First-principles data

Formula	Space group	Method	Result
Si₃As₄	P-43m	r²SCAN+rVV10, averaged at 300 K	⟨mh*⟩ 0.36 m_e
InAsO₃	R3m	r²SCAN, without spin-orbit coupling, averaged at 300 K, over all directions	⟨mh*⟩ 2.71 m_e
ZnMg₂O₃	P-3m1	r²SCAN, averaged at 300 K, over all directions	⟨mh*⟩ 2.70 m_e
Hf₂CN₄	P-3m1	r²SCAN, averaged at 300 K, over all directions	⟨mh*⟩ 1.40 m_e
CuHg2GaS4	I-4	r²SCAN, averaged at 300 K, over all directions	⟨mh*⟩ 0.95 m_e
In₂TeS₂	I4₁md	r²SCAN+rVV10, without spin-orbit coupling, averaged at 300 K, over all directions	⟨mh*⟩ 3.70 m_e
MgTeO4	P2/c	r²SCAN, averaged at 300 K, over all directions	⟨mh*⟩ 4.35 m_e
AlBiSe₃	Ama2	a calculation of effective masses (r²SCAN on HSE06+D3's structure, without spin-orbit coupling)	⟨mh*⟩ 1.13 m_e; mh* along the lightest direction 0.59 m_e; highest hole effective mass in any crystal direction 3.62 m_e; m*_DOS,h 2.38 m_e; energy separation to the next band at the valence band maximum 0.37 eV; minimum splitting between the top two valence bands near the VBM 0.24 eV
ScBiO₄	P2/c	r²SCAN+rVV10, without spin-orbit coupling, averaged at 300 K, over all directions	⟨mh*⟩ 2.98 m_e
In2TeS4	I4/m	r²SCAN+rVV10, without spin-orbit coupling, averaged at 300 K, over all directions	⟨mh*⟩ 2.40 m_e
Ag3AsS4	Pmn21	r²SCAN+rVV10, averaged at 300 K	⟨mh*⟩ 1.56 m_e
HfW2O8	P213	r²SCAN+rVV10, averaged at 300 K	⟨mh*⟩ 6.95 m_e